First-principles data

Crystal & System & Functional & Remark & Result \\
\hline
amorphous SiC:H dielectric whose H atomic fraction is 42% (represented by Si$_{40}$C$_{44}$H$_{60}$) & reaction Si-Si + H2O → Si-OH + H-Si of one molecule with one Si-Si bond, at one 2.49 Å bond picked for a low product, with the attacked Si bonded to 1 H, 2 C and 1 Si, and the leaving Si to 3 C and 1 Si at angles of 98°, 107° and 135° to the bond & r2SCAN+rVV10 & this method missed its lab check on reaction energies; the glass is a bond-switching model & reaction energy relative to the gas-phase molecule and the pristine glass (negative = exothermic) -1.60 eV \\
the reaction Ru(chd)(CO)3* → Ru(cyclo[CH2CHCHCHCHCH])(CO)3* + H* on Ru(10-11) & chd: 1,3-cyclohexadiene & r2SCAN+rVV10//rev-vdW-DF2 & this method puts whole depositions too far uphill & reaction energy relative to isolated adsorbed species, without coadsorbate interactions -0.56 eV \\